According to r2SCAN, a CaBe2Ge2-type LaNi2As2(112) slab (remark: on (112), with the saddle 0.01 eV below the gas) has a barrier to splitting gaseous CO2 in r2SCAN of 0.00 eV.
At the r2SCANh level, Cu8Cd3Sn4MoTe8Se8 (#44) shows a density of 5.90 g/cm³ and an energy above competing phases of 96 meV/atom.
According to r2SCAN, TiTa4Re11 (#221) has a shear modulus of 153 GPa and a Young's modulus of 395 GPa.
According to r2SCAN+rVV10, Cs2ZrTe3O12 (#166) has a bulk modulus of 124 GPa.
According to HSE06, thortveitite-type indium germanate (#12) has a calculated least direct gap of 3.86 eV and a calculated band gap with spin-orbit coupling of 3.86 eV. In experiments on it, the band gap is 4.43 eV.
At the r2SCAN level, hexagonal Laves phase zirconium dialuminide shows a bulk modulus of 122 GPa.
According to r2SCAN, a Hf3Zr2Ge3(10-12) slab (#193) has a work function of 3.90 eV.
According to r2SCAN+rVV10, CdAlSbTe (#31) has a bulk modulus of 49 GPa.
At the r2SCAN level, a CsCl-type GdCd(210) slab shows a work function of 3.37 eV.
According to HSE06, aragonite-type lanthanum borate (remark: without LO-TO splitting) has a top optical phonon of 1407 cm⁻¹.
At the r2SCAN level, the (110) surface of Mg2GaPN4 (Pc) (remark: may be polar) shows a surface energy of 1.74 J/m².
At the r2SCAN+rVV10 level, Pr4SbSe3 (#65) (remark: 100% if the elements aren't told apart) shows a share of the equilibrium shape on its main form of face of 67 %.
According to r2SCAN+rVV10, a Bi2SbTe(10-17) slab (#166) has a surface energy of 0.41 J/m².
At the HSE06 level, CuCd2InSe4 (#121) shows an energy of formation of -0.67 eV per atom.
At the evGW0 level, lanthanum metaphosphate (LaP3O9) (#20) shows a calculated band gap of 9.44 eV.
According to r2SCAN+rVV10, Ca2Pd2Al (C2/c) has a shear modulus of 31 GPa and a Young's modulus of 82 GPa.
At the r2SCAN level, Nd2GaTe (#166) shows a density of 6.61 g/cm³, an energy above competing phases of 77 meV/atom and a states at Fermi level of 0.51 per eV per atom.
According to r2SCAN+U, Fe11O12 (#2) has a free energy of adsorbed OH of 0.39 eV, an overpotential of oxygen evolution of 0.65 V, a free energy of the step from OH to O of 1.88 eV and a distance from 1.6 eV of the free energy of the step from OH to O of 0.28 eV.
According to r2SCAN, CdAl4P4Se (#160) has a bulk modulus of 82 GPa.
According to r2SCAN, Co16Si15As (#225) has a bulk modulus of 228 GPa.
According to learned potential, on a structure that it relaxed and DFT didn't, a Nb2PtTe6(20-1) slab (#12) (slab: large) has an adsorption energy of O by a learned potential, on a structure that it relaxed and DFT didn't of 1.61 eV, an adsorption energy of OOH by a learned potential, on a structure that it relaxed and DFT didn't of 4.68 eV and an adsorption energy of O less that of OOH by a learned potential, on a structure that it relaxed and DFT didn't of -3.07 eV.
According to a hydrogen-like model (on r2SCAN's band mass), a substitutional Hf impurity at the Ga site (Hf_{Ga}) in Ga8BiAs7 (#216) (remark: a hydrogen-like estimate) has a defect's deepest level by HSE06, from the nearer band edge of 0.00 eV and a Hf's donor level below the conduction-band bottom, by HSE06 of 0.00 eV.
At the r2SCAN+rVV10 level, LaLuO2 (R-3m) shows a calculated band gap of 0.00 eV.
According to r2SCAN, a HfNbC(021) slab (#31) has a surface energy of 2.41 J/m².
According to r2SCAN, Ag8Hg4CoGe3O16 (#5) has a net moment of 0.00 μB per atom.
At the r2SCAN level, a Cu11In9(20-1) slab (#10) shows a surface energy of 1.01 J/m².
At the r2SCAN+rVV10, against HSE06's band edges level, a S interstitial defect (S_{i}) in bismuth selenide (Bi2Se3) (#12) shows a defect's acceptor level, above the valence-band top of 0.64 eV and a defect's deepest level, from the nearer band edge of 0.21 eV.
At the PBE0 level, K8Li8Pb7VF48 (#149) shows an energy of formation of -2.59 eV per atom.
At the r2SCAN level, a (0001) slab of dihafnium selenide (Hf2Se) (#194) shows a work function of 4.91 eV.
At the HSE06 level, MgZnTeS (#156) shows a calculated band gap of 2.41 eV.
At the r2SCAN+U level, Ba3NiO4 (#148) shows a bulk modulus of 77 GPa.
According to r2SCAN, the (001) surface of Tl3ErSe3 (P21/m) (remark: 4f levels left out) has an ionization potential of 4.47 eV.